DFT results

We ran r2SCAN-D4/SMD//B3LYP-D4 on Si–Si bond hydrolysis by liquid water at the (100)-like Si(OH)$_2$-Si edge site of the H-terminated Si10 cage cluster (direct mechanism in pure water, no adduct, 3 extra explicit H2O) (remark: this method missed its lab check) and found that its ΔG‡(25 °C, largest rise from reactants or any earlier minimum) is 58.5 kJ mol⁻¹ and its common logarithm of the transition-state theory (TST) rate per bond per second in pure water at 25 °C is 2.5.